{"compound": "AlMg6Ca", "space_group": "Amm2", "method": "r2SCAN", "permittivity at 633 nm (ε1)": -25, "permittivity at 633 nm (ε2)": 12}
{"compound": "Ba2Mg4Sn3Bi", "space_group": "P-4m2", "method": "r2SCAN", "permittivity at 633 nm (ε1)": 14, "permittivity at 633 nm (ε2)": 16}
{"compound": "ordered Hf0.5Zr0.5Sb0.5P0.5", "space_group": "P6_3mc", "method": "r2SCAN", "permittivity at 633 nm (ε1)": 4.2, "permittivity at 633 nm (ε2)": 14}
{"compound": "Y2AlB2", "space_group": "Cmmm", "method": "r2SCAN", "permittivity at 633 nm (ε1)": 7.1, "permittivity at 633 nm (ε2)": 14}
{"compound": "Nb3Ta8", "space_group": "C2/m", "method": "r2SCAN", "permittivity at 633 nm (ε1)": -3.6, "permittivity at 633 nm (ε2)": 8.0}
{"compound": "GaRh5Ca2Si2", "space_group": "P4/mbm", "method": "r2SCAN", "permittivity at 633 nm (ε1)": 1.9, "permittivity at 633 nm (ε2)": 18}
{"compound": "Pt4LaSr", "space_group": "F-43m", "method": "r2SCAN", "permittivity at 633 nm (ε1)": -7.2, "permittivity at 633 nm (ε2)": 24}
{"compound": "Sr3Ni2Ir7", "space_group": "R-3m", "method": "r2SCAN", "permittivity at 633 nm (ε1)": -9.9, "permittivity at 633 nm (ε2)": 33}
{"compound": "Ag8MgCa3", "space_group": "R3m", "method": "r2SCAN", "permittivity at 633 nm (ε1)": -13, "permittivity at 633 nm (ε2)": 5.2}
{"compound": "Pt2CuZn5", "space_group": "I4/mmm", "method": "r2SCAN", "permittivity at 633 nm (ε1)": -21, "permittivity at 633 nm (ε2)": 11}
{"compound": "LaPt2GaGe", "space_group": "P4/nmm", "method": "r2SCAN", "permittivity at 633 nm (ε1)": -1.9, "permittivity at 633 nm (ε2)": 12}
{"compound": "PtRhSrGe2", "space_group": "P4/nmm", "method": "r2SCAN", "permittivity at 633 nm (ε1)": -10, "permittivity at 633 nm (ε2)": 19}